{"compound": "(10-10) Sc2Fe3Si surface", "space_group": "P63/mmc", "system": "4.2 Å film", "method": "GGA-PBEsol", "WF [eV]": 3.36}
{"compound": "CePdGa6", "space_group": "P4/mmm", "method": "GGA-PBEsol", "electronic DOS in a window of about ±0.4 eV centered on the Fermi energy [states/eV per atom]": 1.467}
{"compound": "DyAl", "space_group": "Pm-3m", "method": "HSE", "theoretical band gap [eV]": 0.00}
{"compound": "TiNi8", "space_group": "I4/mmm", "method": "SevenNet-0 (machine-learned potential)", "stiffness matrix element C44 [GPa]": 101.3, "isotropic Poisson ratio (VRH)": 0.335, "isotropic aggregate VP [km/s]": 5.902, "polycrystalline transverse sound velocity [km/s]": 2.942, "θD^el [K]": 441.5}
{"compound": "(001) MgZr surface", "space_group": "P4/nmm", "system": "9.5 Å film", "method": "HSE", "theoretical band gap [eV]": 0.00}
{"compound": "Rh2Ni3", "system": "slab cut parallel to the (0001) plane, about 10 Å thick ({111} on the underlying cubic axes), with Cu for the outermost Ni", "method": "DFT-LDA", "WF [eV]": 5.34}
{"compound": "(110) AgAl3 surface", "space_group": "P4/nmm", "system": "4.1 Å film", "method": "r²SCAN", "mean nearest-neighbor separation [Å]": 2.810, "height difference between the highest and lowest nuclei in the film [Å]": 2.083, "min. internuclear distance [Å]": 2.790}
{"compound": "BaGa2Ge2", "space_group": "P-3m1", "method": "r²SCAN", "E_form [eV per atom]": -0.40}
{"compound": "(110) TiVO4 surface", "space_group": "Pmma", "system": "7.9 Å film", "method": "WC", "electronic DOS in a window of about ±0.2 eV centered on the Fermi energy [states/eV per atom]": 0.281, "electron spin polarization in an energy window around EF [%]": 76.01, "largest atomic spin magnetic moment [μ_B]": 1.239}
{"compound": "Mn3Rh", "space_group": "Pm-3m", "method": "HISS", "electronic DOS in a window of about ±0.2 eV centered on the Fermi energy [states/eV per atom]": 0.611, "Fermi-surface average of vF [10⁵ m/s]": 5.657}
{"compound": "RbHgBiBr6", "space_group": "P312", "method": "HSEsol", "theoretical minimum direct band gap [eV]": 3.536}
{"compound": "RbBi2", "space_group": "Fd-3m", "system": "Pb substitutional on Bi, 1 in 16", "method": "r²SCAN", "lattice parameter a [Å]": 9.615, "⟨dNN⟩ (dopant site, 6-fold coordination) [Å]": 3.384}
{"compound": "Ba6RhPd2Au", "space_group": "R3", "system": "Mn substitutional on Rh, 1 in 4", "method": "r²SCAN", "electronic DOS in a window of about ±0.4 eV centered on the Fermi energy [states/eV per atom]": 0.631, "electron spin polarization in an energy window around EF [%]": -5.81, "total spin magnetic moment of the cell [μ_B]": 4.794, "largest atomic spin magnetic moment [μ_B]": 4.284}
{"compound": "Ca2SnO4", "space_group": "Pbam", "system": "H substituting for O (5-fold site), 1 in 32", "method": "HSE", "remark": "doubtful: it includes the strain energy of another functional's geometry", "substitution energy E_sub [eV]": 5.73}
{"compound": "HfV6Ga6", "space_group": "Immm", "system": "neutral missing vanadium atom (site 1 of 2), 26-atom cell", "method": "rev-vdW-DF2", "electronic DOS in a window of about ±0.4 eV centered on the Fermi energy [states/eV per atom]": 0.884}
{"compound": "Ga4AlP4As", "space_group": "I-4m2", "system": "(100) surface, 7.8 Å film", "method": "r²SCAN+D3(BJ)", "theoretical band gap [eV]": 1.43}